Computed values

ωB97X-D3(BJ) predicts that gaseous CF2Br (name: bromodifluoromethyl radical) has a ZPE correction of 0.270 eV.
ωB97X-D3(BJ) predicts that gaseous S3⁻ (doublet, anion of: trisulfur) has a ZPE correction of 0.090 eV.
ωB97X-D3(BJ) gives gaseous PbI3⁻ (singlet, anion of: lead triiodide) a ZPE correction of 0.037 eV.
ωB97X-D3(BJ) gives gaseous GeH3(NCO)⁺ (doublet, cation of: (isocyanato)germane) a ZPE correction of 0.950 eV, a smallest harmonic wavenumber of 62 cm-1 and a largest harmonic wavenumber of 2300 cm-1.
ωB97X-D3(BJ) gives gaseous Hf(NMe2)(OMe) (name: (dimethylamido)(methoxo)hafnium) a ZPE correction of 3.358 eV.
ωB97X-D3(BJ) predicts that gaseous ZrF2(OH)⁺ (singlet, cation of: difluoro(hydroxo)zirconium) has a ZPE correction of 0.468 eV, a smallest harmonic wavenumber of 121 cm-1 and a largest harmonic wavenumber of 3864 cm-1.
ωB97X-D3(BJ) gives gaseous c-C3F6 (name: hexafluorocyclopropane) a ZPE correction of 0.943 eV.
ωB97X-D3(BJ) gives gaseous Ru(EtCp)Me(CO)2 (name: dicarbonyl(ethylcyclopentadienyl)(methyl)ruthenium) a ZPE correction of 5.374 eV.
ωB97X-D3(BJ) predicts that gaseous Hf(NMe2)(OEt)⁻ (doublet, anion of: (dimethylamido)(ethoxo)hafnium) (remark: more diffuse functions might bind the anion more) has a ZPE correction of 4.076 eV.
ωB97X-D3(BJ) predicts that gaseous SnMe3(CH2Ph)⁺ (doublet, cation of: (benzyl)trimethyltin) has a ZPE correction of 6.199 eV.
ωB97X-D3(BJ) gives gaseous RuCl2(CO)⁺ (quartet, cation of: carbonyldichlororuthenium) (remark: a ground state's spin is unsure) a ZPE correction of 0.293 eV, a smallest harmonic wavenumber of 69 cm-1 and a largest harmonic wavenumber of 2322 cm-1.
ωB97X-D3(BJ) gives gaseous ZnH(NMe2)⁺ (doublet, cation of: (dimethylamido)hydridozinc) a ZPE correction of 2.368 eV.
ωB97X-D3(BJ) gives gaseous SiF(OEt) (name: ethoxofluorosilicon) a ZPE correction of 2.015 eV.
ωB97X-D3(BJ) predicts that gaseous Mo(CO)3(NH3)⁻ (doublet, anion of: amminetricarbonylmolybdenum) has a ZPE correction of 1.713 eV.
ωB97X-D3(BJ) gives gaseous YO(OH)⁺ (doublet, cation of: hydroxooxoyttrium) a ZPE correction of 0.393 eV.
ωB97X-D3(BJ) predicts that gaseous Al(O)Me (name: methyloxoaluminium) has a ZPE correction of 1.056 eV, a smallest harmonic wavenumber of 175 cm-1 and a largest harmonic wavenumber of 3155 cm-1.
ωB97X-D3(BJ) predicts that gaseous W(CO)3(NH3)⁻ (doublet, anion of: amminetricarbonyltungsten) has a ZPE correction of 1.718 eV.
ωB97X-D3(BJ) predicts that gaseous Si(O)HMe (name: hydrido(methyl)oxosilicon) has a ZPE correction of 1.308 eV, a smallest harmonic wavenumber of 85 cm-1 and a largest harmonic wavenumber of 3174 cm-1.
ωB97X-D3(BJ) predicts that gaseous As2H4⁺ (doublet, cation of: diarsane) has a ZPE correction of 0.862 eV, a smallest harmonic wavenumber of 220 cm-1 and a largest harmonic wavenumber of 2343 cm-1.
ωB97X-D3(BJ) gives gaseous SeBr2 (name: selenium dibromide) a ZPE correction of 0.047 eV.
ωB97X-D3(BJ) gives gaseous PtI (name: platinum monoiodide) a ZPE correction of 0.014 eV and a harm. freq. of 227 cm-1.
ωB97X-D3(BJ) gives gaseous Ru(C2H4)(CO)⁺ (doublet, cation of: carbonyl(ethylene)ruthenium) a ZPE correction of 1.718 eV.
ωB97X-D3(BJ) gives gaseous Hmmp⁺ (doublet, cation of: 1-methoxy-2-methyl-2-propanol) a ZPE correction of 4.580 eV.
ωB97X-D3(BJ) predicts that gaseous GaMe(CF3)⁻ (singlet, anion of: methyl(trifluoromethyl)gallium) has a ZPE correction of 1.267 eV.